When a (001)-oriented Mn5GeB2 surface (space group I4/mcm) (top layer Ge, then 2 Mn) is calculated with r2SCAN, the work function is 4.63 eV.
We ran r²SCAN with HSE06 band edges on interstitial H in MgGeN2 (space group I-42d) (in the growth that favours it most) and found that its formation energy with Fermi level in mid gap is 1.31 eV.
We ran r²SCAN with HSE06 band edges on the point defect F_O in AlSiO3 (space group P-31m) and found that its emission width at 300 K (hole capture at charge 0) is 0.89 eV.
We ran r²SCAN with HSE06 band edges on the point defect Mg_Ga in BaNdGaO4 (barium neodymium gallium oxide) (space group P212121) and found that its zero phonon line (electron capture at charge 0) is 4.31 eV, its relaxation energy (electron capture at charge 0) is 1.31 eV, its mean phonon energy (electron capture at charge 0) is 49 meV, its lower bound on the Huang Rhys factor (electron capture at charge 0) is 26.4, its classical barrier to nonradiative capture (electron capture at charge 0) is 1.72 eV and its emission peak if radiative (electron capture at charge 0) is 3.00 eV.
We ran r²SCAN with HSE06 band edges on the point defect Mo_Sn in rutile tin dioxide (space group P42/mnm) (under the most favorable growth conditions for the defect) (remark: further charges may be stable) and found that its formation energy with Fermi level at valence band top (charge +2) is -3.78 eV and its formation energy with Fermi level at valence band top (charge +1) is -2.35 eV.
We ran r2SCAN on the Sr_Hf-In_Hf associate in monoclinic hafnia (space group P21/c) and found that its binding energy (positive if they attract) (In_Hf(-1) + Sr_Hf(-2) → In_Hf–Sr_Hf(-3)) is -0.31 eV.
When a (001)-oriented Sb3AsSe6 surface (space group P21/m) (top layer Se, then Sb and Se, from the bulk band edges) is calculated with r²SCAN+rVV10, the ionization energy is 4.83 eV.
We ran r2SCAN on the (100) surface of SrPt2 (space group Fd-3m) (ending in half a plane of Sr over 2 Pt) and found that its surface energy is 1.19 J/m2.